When an ordered monolayer of the amine C10H6F17N (R-NH2 → RNH2*, R = 1H,1H,2H,2H-perfluorodecyl) on bare (111)-oriented copper surface (molecular coverage 3.04 nm⁻², 1 per periodic cell) is calculated with rev-vdW-DF2 (remark: this kind of calculation missed its lab check; such changes were mostly too negative), the WF shift vs. uncoated substrate is -1.20 eV.
When an ordered monolayer of the thiol C11H22S (R-SH → RS* + H*, R = undec-10-enyl, H* on a surface anion) on pristine (0001) face of the α polymorph of Al2O3 (molecular coverage 5.11 nm⁻², 1 per periodic cell) is calculated with BEEF-vdW on rev-vdW-DF2 geometries (remark: this kind of calculation missed its lab check; such changes were mostly too negative), the coating-induced vacuum level shift without band bending is 0.96 eV.
We ran BEEF-vdW on rev-vdW-DF2 geometries on an ordered monolayer of the alcohol C12H26O (R-OH → RO* + ½ H2, R = dodecyl) on bare Ru(0001) (3.97 molecules per nm², 1 per cell) (remark: this kind of calculation missed its lab check; such changes were mostly too negative) and found that its WF shift vs. uncoated substrate is -1.88 eV.
When an ordered monolayer of the phosphonic acid C11H25O4P (R-PO(OH)2 → RPO3H* + H*, R = 11-hydroxyundecyl, H* on a surface anion) on bare monoclinic HfO2(-111) substrate (molecular coverage 4.58 nm⁻², 2 per periodic cell) is calculated with rev-vdW-DF2 (remark: this kind of calculation missed its lab check; such changes were mostly too negative; a proton has passed between the heads, so the equation gives their average form), the coating-induced vacuum level shift without band bending is -1.00 eV.
We ran optB88-vdW on rev-vdW-DF2 geometries on an ordered monolayer of the phosphonic acid C8H19O3P (R-PO(OH)2 → RPO3H* + ½ H2, R = octyl) on bare (110)-oriented molybdenum surface (molecular coverage 3.58 nm⁻², 1 per periodic cell) (remark: this kind of calculation missed its lab check; such changes were mostly too negative; noisy by about 0.05 eV) and found that its WF shift vs. uncoated substrate is -1.78 eV.